Computed values

Q: What does transition-state theory on HSE06-D3(BJ)//r²SCAN+rVV10 give for the reaction O-H* + Mo(cht)(CO)3 → O-Mo(CO)3(cht·H)* (Mo(cht)(CO)3 = tricarbonyl(cycloheptatriene)molybdenum) on hydroxylated m-ZrO₂(1̄11), bridging OH coverage 4.5 nm⁻² (1.33 nm² surface unit cell, gas-phase pressure of 10 Pa) (remark: r2SCAN+rVV10 missed its lab check on sticking probabilities; a lower, reacted state exists; includes a rearrangement of the surface)?
A: The Arrhenius activation energy at 250 °C, relative to the adsorbed state is 0.68 eV, the lg(k/s⁻¹) for the reaction starting from the adsorbed state, 250 °C is 5.7 and the base-10 logarithm of the per-site forward rate in s⁻¹ at 250 °C, assuming no reverse reaction is 2.0.

Task: estimate the rev-vdW-DF2//r²SCAN+rVV10 result for the reaction Ru(tmm)(CO)3 → Ru(tmm)(CO)2* + CO* (Ru(tmm)(CO)3 = tricarbonyl(trimethylenemethane)ruthenium) at a full inhibitor layer of butanoic acid (bound by nPrCOOH → C4H7O2* + ½ H2; 5.6 per nm²) on clean TiN (100) facet (1.78 nm² supercell) (remark: not checked against measurements; from a constrained structure, not a true saddle; its electronic state is in doubt).
Answer: Ea from the adsorbed state 5.07 eV

Q: What does transition-state theory on optB88-vdW//r²SCAN+rVV10 give for the reaction Hf(NMe2)4 → Hf(NMe2)3* + NMe2* (Hf(NMe2)4 = tetrakis(dimethylamido)hafnium) at a full inhibitor layer of pyridine (bound by pyridine → C5H4N* + H*; 2.0 per nm²) on amorphous MoO₃ with 4.1 OH/nm² (model of the native oxide on Mo) (1.46 nm² surface unit cell, gas-phase pressure of 10 Pa) (remark: not checked against measurements; a surface atom is drawn up, over an unknown barrier; from a constrained structure, not a true saddle; its electronic state is in doubt; one patch of a glass that a learned potential made; with estimated vibrations)?
A: The lg(k/s⁻¹) for the reaction starting from the adsorbed state, 250 °C is 9.0.

Q: What does transition-state theory on optB88-vdW//r²SCAN+rVV10 give for the reaction Ru(tmm)(CO)3 → Ru(tmm)(CO)2* + CO* (Ru(tmm)(CO)3 = tricarbonyl(trimethylenemethane)ruthenium) at a full inhibitor layer of 1-hexene (bound by BuCHCH2 → C6H11* + ½ H2; 2.7 per nm²), less one molecule per cell, on bare copper(111) (1.48 nm² surface unit cell, gas-phase pressure of 10 Pa) (remark: not checked against measurements; an unconfirmed saddle; the inhibitors move aside, over an unknown barrier; the product can fall back, so it assumes a further step that takes 1 s; with estimated vibrations)?
A: The log10 of the net turnover frequency in s⁻¹ at 150 °C, neglecting competing reactions is 0.1, the log10 of the net turnover frequency in s⁻¹ at 250 °C, neglecting competing reactions is -1.6 and the log10 of the net turnover frequency in s⁻¹ at 350 °C, neglecting competing reactions is -3.4.

Q: What does transition-state theory on optB88-vdW//r²SCAN+rVV10 give for the reaction [C4H9S]* + LaCp3 → C5H5* + [C4H9S]La(C5H5)2 (LaCp3 = tris(cyclopentadienyl)lanthanum) at a full inhibitor layer of butanethiol (bound by BuSH → C4H9S* + ½ H2; 6.1 per nm²) on bare W(110) (1.48 nm² cell, gas at 10 Pa) (remark: not checked against measurements; an inhibitor lifts off the surface, over an unknown barrier; from a constrained structure, not a true saddle; the final products' energy is unknown; with estimated vibrations)?
A: The log10 of the net turnover frequency in s⁻¹ at 150 °C, neglecting competing reactions is -87.8, the log10 of the net turnover frequency in s⁻¹ at 250 °C, neglecting competing reactions is -71.6 and the log10 of the net turnover frequency in s⁻¹ at 350 °C, neglecting competing reactions is -60.5.

Q: What does transition-state theory on r²SCAN+rVV10 give for the reaction MoCl5 → MoCl4* + Cl* on bare β-Mo2N(001) (1.44 nm² surface unit cell, gas-phase pressure of 10 Pa) (remark: this method missed its lab check on sticking probabilities; its electronic state is in doubt; r2SCAN+rVV10's magnetism here may be an artefact; the slab has a lower form)?
A: The log10 of the net turnover frequency in s⁻¹ at 150 °C, neglecting competing reactions is 4.2, the log10 of the net turnover frequency in s⁻¹ at 250 °C, neglecting competing reactions is 4.1, the log10 of the net turnover frequency in s⁻¹ at 350 °C, neglecting competing reactions is 4.0 and the log10 of the net turnover frequency in s⁻¹ at 450 °C, neglecting competing reactions is 3.7.

Task: estimate the optB88-vdW//r²SCAN+rVV10 result for the reaction HfCp2Me2 → C12H15Hf* + H* (by C-H scission; HfCp2Me2 = bis(cyclopentadienyl)dimethylhafnium) at a full inhibitor layer of bis(dimethylamino)dimethylsilane (bound by SiMe2(NMe2)2 → SiC6H17N2* + ½ H2; 1.9 per nm²) on bare ruthenium(0001) (1.57 nm² supercell) (remark: not checked against measurements; an unconfirmed saddle; the inhibitors move aside, over an unknown barrier).
Answer: transition-state energy relative to the separated reactants 1.13 eV, Ea from the adsorbed state 1.94 eV and TS energy on the inhibited surface relative to that on the uninhibited surface, each at its best site 2.09 eV

Task: estimate the transition-state theory on rev-vdW-DF2//r²SCAN+rVV10 result for the reaction N-H* + RuCp2 → N-Ru(C5H5)* + CpH (RuCp2 = bis(cyclopentadienyl)ruthenium) on amorphous Si₂N₂O functionalized with NH₂ at 1.7/nm², OH at 3.4/nm² and NH at 3.4/nm² (1.18 nm² surface unit cell, gas-phase pressure of 10 Pa) (remark: this method missed its lab check on sticking probabilities; its edge-sharing tetrahedra may be unusually reactive; one patch of a glass that a learned potential made; the slab has a lower form; with estimated vibrations).
Answer: lg(k/s⁻¹) for the reaction starting from the adsorbed state, 250 °C -8.1

Task: estimate the transition-state theory on rev-vdW-DF2//r²SCAN+rVV10 result for the reaction O-H* + Ru(EtCp)(NC4H4) → O-Ru(EtCp)* + pyrrole (Ru(EtCp)(NC4H4) = (ethylcyclopentadienyl)(pyrrolyl)ruthenium) at a full inhibitor layer of (dimethylamino)trimethylsilane (bound by SiMe3(NMe2) + H* → SiC3H9* + C2H7N; 2.8 per nm²), less one molecule per cell, on a-SiO₂ with a surface OH coverage of 4.1 per nm² (1.45 nm² surface unit cell, gas-phase pressure of 10 Pa) (remark: not checked against measurements; from a constrained structure, not a true saddle; one patch of a glass that a learned potential made; the slab has a lower form; the top may be a constrained point on the way into the layer; with estimated vibrations).
Answer: log10 of the net turnover frequency in s⁻¹ at 150 °C, neglecting competing reactions -9.7, log10 of the net turnover frequency in s⁻¹ at 250 °C, neglecting competing reactions -7.6 and log10 of the net turnover frequency in s⁻¹ at 350 °C, neglecting competing reactions -6.6

Q: What does optB88-vdW//r²SCAN+rVV10 give for the reaction Si-H* + MoF6 → Si-F* + MoHF5 on hydrogen-passivated Si₀.₅Ge₀.₅(100)-(2×1) surface with a single H on every dimer atom (1.22 nm² supercell) (remark: not checked against measurements; one random arrangement of the alloy)?
A: The ΔEr for forming the adsorbed products from the non-interacting reactants is -0.21 eV, the reaction energy including product desorption, relative to the separated reactants is 0.30 eV and the E_des of the gaseous product is 0.51 eV.

Q: What does transition-state theory on optB88-vdW//r²SCAN+rVV10 give for the reaction C4H10O3P* + H* → C4H10 + HO3P* at a full inhibitor layer of butylphosphonic acid (bound by BuPO3H2 + OH* → PC4H10O3* + H2O; 1.4 per nm²) on amorphous WO3 with 4.1 OH per nm² (a model of tungsten's native oxide) (1.46 nm² cell) (remark: r2SCAN+rVV10 missed its lab check on layers' densities and losses; a lower path may exist; one patch of a glass that a learned potential made; other bonds change too; with estimated vibrations)?
A: The log10 of the net turnover frequency in s⁻¹ at 150 °C, neglecting competing reactions is -19.0, the log10 of the net turnover frequency in s⁻¹ at 250 °C, neglecting competing reactions is -12.9, the log10 of the net turnover frequency in s⁻¹ at 350 °C, neglecting competing reactions is -8.7 and the log10 of the net turnover frequency in s⁻¹ at 450 °C, neglecting competing reactions is -5.7.

Task: estimate the r²SCAN+rVV10 result for RuO4 adsorbed on Si(100)-(2×1), with one OH and one H on each dimer, and every OH on the same side of the row (1.18 nm² cell) (remark: a lower, reacted state exists; an electron probably moves on adsorption).
Answer: minimum interatomic distance between O of the adsorbed molecule and Si of the substrate surface 1.75 Å, minimum interatomic distance between O of the adsorbed molecule and H of the substrate surface 1.75 Å and adsorption-induced elongation of the molecule's longest-stretched Ru-O bond 11 %

Q: What does transition-state theory on rev-vdW-DF2//r²SCAN+rVV10 give for (dimethylamino)dimethyl(octyl)silane adsorbed on a-HfO₂ with a surface OH coverage of 6.7 per nm² (2.39 nm² supercell) (remark: not checked against measurements; includes a rearrangement of the surface; one patch of a glass that a learned potential made)?
A: The Arrhenius activation energy of molecular desorption at 250 °C is 1.48 eV, the 150 °C rate constant for desorption as the intact molecule, as log10(k/s⁻¹) is 2.6, the 250 °C rate constant for desorption as the intact molecule, as log10(k/s⁻¹) is 6.0, the 350 °C rate constant for desorption as the intact molecule, as log10(k/s⁻¹) is 8.3 and the 450 °C rate constant for desorption as the intact molecule, as log10(k/s⁻¹) is 9.9.

Q: What does rev-vdW-DF2//r²SCAN+rVV10 give for the reaction C3H8N* + H2 → NMe3 + H* at a full inhibitor layer of trimethylamine (bound by NMe3 → C3H8N* + ½ H2; 3.3 per nm²) on bare molybdenum(110) (1.54 nm² supercell) (remark: r2SCAN+rVV10 missed its lab check on layers' densities and losses; the saddle may be that of another motion)?
A: The Ea from the adsorbed state is 0.27 eV, the transition-state energy relative to the separated reactants is 0.17 eV and the largest local barrier along the path, from an on-path minimum is 1.55 eV.

Q: What does rev-vdW-DF2//r²SCAN+rVV10 give for the reaction MoO2(acac)* + H2 → MoHO2* + Hacac on amorphous Ta₂O₅ at 4.7 OH·nm⁻² bearing the O-MoO₂(acac)* species left when MoO₂(acac)2 reacts with O-H* and gives off Hacac (1.27 nm² supercell) (remark: not checked against measurements; one patch of a glass that a learned potential made; the precursor's own reaction is doubtful; the reference surface relaxed to a lower form; the slab has a lower form)?
A: The Ea from the adsorbed state is 1.34 eV, the transition-state energy relative to the separated reactants is 1.24 eV, the ΔEr for forming the adsorbed products from the non-interacting reactants is 0.16 eV, the reaction energy including product desorption, relative to the separated reactants is 1.56 eV and the E_des of the gaseous product is 1.40 eV.

Task: estimate the transition-state theory on HSE06-D3(BJ)//r²SCAN+rVV10 result for the reaction O-H* + MoF6 → O-MoF5* + HF at a full inhibitor layer of ethanol (bound by EtOH + OH* → C2H5O* + H2O; 5.4 per nm²) on a-Al₂O₃ with a surface OH coverage of 7.2 per nm² (1.11 nm² surface unit cell, gas-phase pressure of 10 Pa) (remark: not checked against measurements; from a constrained structure, not a true saddle; one patch of a glass that a learned potential made; the slab has a lower form; with estimated vibrations).
Answer: log10 of the net turnover frequency in s⁻¹ at 250 °C, neglecting competing reactions -2.5, log10 of the net turnover frequency in s⁻¹ at 400 °C, neglecting competing reactions -2.2 and log10 of the net turnover frequency in s⁻¹ at 550 °C, neglecting competing reactions -1.9

Q: What does transition-state theory on HSE06-D3(BJ)//r²SCAN+rVV10 give for the reaction O-H* + MoO2Cl2 → O-MoO2Cl* + HCl at a full inhibitor layer of acetylacetone (enol) (bound by Hacac + OH* → C5H7O2* + H2O; 2.8 per nm²), less one molecule per cell, on OH-covered wurtzite CoO(0001) (5.7 bridging OH/nm²) as a model for the native oxide on Co (1.40 nm² surface unit cell, gas-phase pressure of 10 Pa) (remark: not checked against measurements; other bonds change too; with estimated vibrations)?
A: The Arrhenius activation energy for product desorption into the gas phase at 400 °C is 0.48 eV and the log10 k_des (k_des in s⁻¹) for the gaseous product at 400 °C is 12.6.

Q: What does r²SCAN+rVV10 give for the reaction MoH(C5H5)2* + H2 → MoH2(C5H5)* + CpH on β-Si3N4(0001) with 6.0 OH and 6.0 NH per nm², carrying the product of O-H* + MoCp2H2 → O-MoH(C5H5)2* + H2 (1.50 nm² supercell) (remark: not checked against measurements; the slab has a lower form)?
A: The Ea from the adsorbed state is 2.13 eV, the transition-state energy relative to the separated reactants is 2.06 eV and the reaction energy including product desorption, relative to the separated reactants is 1.60 eV.

Q: What does HSE06-D3(BJ)//r²SCAN+rVV10 give for HfCl4 adsorbed on a full inhibitor layer of butanethiol (bound by BuSH + OH* → C4H9S* + H2O; 5.8 per nm²), less one molecule per cell, on hydroxylated h-La₂O₃(0001) with 10.0 OH nm⁻² (1.20 nm² supercell) (remark: not checked against measurements; the slab has a lower form; the surface has many forms, and lower ones may exist)?
A: The energy of molecular adsorption, with negative values meaning bound is -0.66 eV.

Q: What does transition-state theory on rev-vdW-DF2//r²SCAN+rVV10 give for the reaction N-H* + Si(nPr)(OMe)3 → N-Si(nPr)(OMe)2* + MeOH (Si(nPr)(OMe)3 = trimethoxy(propyl)silane) on AlN(0001) with 3/4 ML NH₂ and 1/4 ML NH₃ on the top-layer Al atoms (1.00 nm² surface unit cell, gas-phase pressure of 10 Pa) (remark: this method missed its lab check on sticking probabilities; a higher saddle may lie on the way; an unconfirmed saddle; from a constrained structure, not a true saddle; the polar slab has an unscreened field)?
A: The Arrhenius activation energy at 250 °C, relative to the adsorbed state is 1.99 eV, the lg(k/s⁻¹) for the reaction starting from the adsorbed state, 250 °C is -10.2, the base-10 logarithm of the reverse rate coefficient in s⁻¹ at 250 °C is 2.8 and the log10 of the reactive sticking probability at 250 °C is -22.5.

Q: What does r²SCAN+rVV10 give for the reaction Hf(MeCp)2Me(OMe) → C14H19HfO* + H* (by C-H scission; Hf(MeCp)2Me(OMe) = methoxo(methyl)bis(methylcyclopentadienyl)hafnium) on bare C54 TiSi₂(001) surface (1.57 nm² supercell) (remark: not checked against measurements; the slab has a lower form)?
A: The ΔEr for forming the adsorbed products from the non-interacting reactants is -2.03 eV.

Task: estimate the r²SCAN+rVV10 result for the reaction [C6H6N]* + MoCl5 → Cl* + [C6H6N]MoCl4 at a full inhibitor layer of aniline (bound by aniline + OH* → C6H6N* + H2O; 4.9 per nm²), less one molecule per cell, on hydroxylated wurtzite ZnO(0001), with 5.6 bridging OH per nm² (1.44 nm² cell) (remark: not checked against measurements; from a constrained structure, not a true saddle; the polar slab has an unscreened field; the reference layer relaxed to a lower form).
Answer: transition-state energy relative to the separated reactants 0.20 eV

Task: estimate the optB88-vdW//r²SCAN+rVV10 result for the reaction RuCp2 → Ru(C5H5)* + C5H5* (RuCp2 = bis(cyclopentadienyl)ruthenium) on amorphous InGaZnO4 with 6.9 OH per nm² (1.16 nm² cell) (remark: not checked against measurements; one patch of a glass that a learned potential made; other bonds change too; the slab has a lower form).
Answer: ΔEr for forming the adsorbed products from the non-interacting reactants 0.94 eV